Simulation summary

When Na on Zn's site next to interstitial Li in wurtzite ZnO in P63mc (charge 0, atom: Na with 4 O at 2.13 to 2.26 Å and 1 Li at 2.41 Å, part of the defect) is calculated with r²SCAN ΔSCF (remark: such values missed their lab check, which had only other elements), the Na 1s core-level shift with respect to Na_Zn in the -1 charge state is 0.82 eV, the Na 1s initial-state CLS vs. Na_Zn (q = -1) is 0.88 eV and the core-hole screening contribution to the Na 1s binding-energy shift with respect to substitutional Na_Zn with charge -1 is -0.06 eV. We ran PBEsol ΔSCF on r²SCAN geometries on a Na_Mg-H_i pair in MgO (magnesium oxide) (charge 0, atom: Na with 1 H at 1.79 Å and 6 O at 2.09 to 2.35 Å, part of the defect) (remark: such values missed their lab check, which had only other elements) and found that its Na 1s core-level shift with respect to Na_Mg in the -1 charge state is 0.88 eV.